Calculated properties

CoNiCu (space group Imm2) by PET-OMat-S (machine-learned potential) (remark: without LO-TO splitting) → top zone-centre optical mode 257 cm-1
Sn3S4Se2 (space group Cm) by PBE+D3(BJ) → a 19.34 Å, unit-cell edge length b 3.727 Å, c-axis length 5.884 Å, mass per unit volume 5.031 g/cm³, avg. NN distance rNN 2.614 Å, interaxial angle β in the conventional cell 90.03 degrees
trigonal WSiC2 (space group P3m1, #156), neutral Si on the W site (Si_W) (site 2 of 3), 48-site supercell, all Δμ = 0 relative to the elemental phases by r²SCAN+D3(BJ) → formation energy -0.89 eV
monoclinic MoSSe (space group C2/m, #12) by BLYP → direction-averaged hole mass mh (harmonic mean) 0.848 mₑ
(1 0 1) tetragonal RuNiSi4 surface (space group P4/mmm, #123), 12.7 Å thick film by PBE → calculated bandgap energy 0.00 eV
HfTaAlC (space group P-3m1), In substituting for Al, 1 in 8 by r2SCAN (remark: doubtful: it includes the strain energy of another functional's geometry) → energy of substitution 0.26 eV
tetragonal WMoGeSi3 (space group P4mm, #99), neutral Si on the Ge site (Si_Ge), 24-site supercell, all Δμ = 0 relative to the elemental phases by PW91 (remark: doubtful: it includes the strain energy of another functional's geometry) → formation energy -0.73 eV
Ge2SiC (space group P-4m2), Al substituting for Si, 1 in 8 by GFN1-xTB (tight binding) → D(E) averaged from about 0.4 eV below to about 0.4 eV above EF 0.209 states/eV per atom